DFT results

Within r²SCAN, the (110) surface plane of Fe2Mn4V5 [I4/mmm, #139] is found to have an E_vac − E_F of 4.55 eV. Within r2SCAN+rVV10, AsLi2Rh [F-43m, #216] is found to have a formation energy from the elements of -0.57 eV/atom. Within r²SCAN, BiO5Ta [Cc, #9] is found to have a modulus of elasticity in shear of 66 GPa and a tensile modulus of 166 GPa. Within r²SCAN, Fe2InNiTe3 [C2/m, #12] is found to have a ρ_calc of 6.87 g/cm3, an energy above the lowest-energy combination of other phases of 113 meV atom⁻¹, a cohesive energy E_c of 3.45 eV/atom and a total density of states (TDOS) at E_F of 0.31 per eV per atom. GdO3Ti [Pnma, #62] was studied in r2SCAN+U, where its pressure coefficient dν/dP of the highest optical mode at Γ equals 4.53 cm⁻¹ per GPa, its Gruneisen parameter of the highest-frequency Gamma-point phonon equals 1.33, its pressure derivative of the highest Raman-active phonon frequency equals 4.53 cm⁻¹ per GPa, its lowest Grüneisen coefficient of Brillouin-zone-centre vibrations with frequencies exceeding 50 cm⁻¹ equals 0.51, its bulk modulus B under hydrostatic conditions equals 188 GPa and its frequency of the highest optical mode at q = 0 neglecting LO–TO splitting equals 640 cm-1. Cu3S2 [R32, #155] was studied in r²SCAN, where its ρ_calc equals 5.60 g/cm3, its energy above the lowest-energy combination of other phases equals 46 meV atom⁻¹, its cohesive energy E_c equals 3.74 eV/atom and its total density of states (TDOS) at E_F equals 0.54 per eV per atom. Within a search for surface states (r2SCAN), PoO2 (polonium dioxide) [Fm-3m, #225] (remark: the crystal distorts in a learned potential) is found to have a theoretical in-gap extent of unoccupied surface states below the bulk CBM of 0.18 eV, a theoretical extent of occupied surface states into the band gap of 0.00 eV and a theoretical portion of the bandgap spanned by surface states of 0.18 eV. The (103) surface plane of Na3O6Sr2Ta [Fddd, #70] was studied in r²SCAN, where its r2SCAN E_ads(H2, molecular) equals -0.10 eV. The (105) surface plane of AsS4Sc5 [Immm, #71] was studied in r2SCAN+rVV10, where its E_vac − E_F equals 2.95 eV. CdCsPSe2Th [Cmc2_1, #36] was studied in r2SCAN+rVV10, where its net magnetic moment μ equals 0.00 Bohr magnetons per atom. Al3Cu3Ni2 [Pn-3m, #224] was studied in HSE, where its theoretical electronic band gap equals 0.00 eV. Ba8MgMn3O12 [Pm, #6] was studied in r2SCAN+U, where its net magnetic moment μ equals 0.00 Bohr magnetons per atom.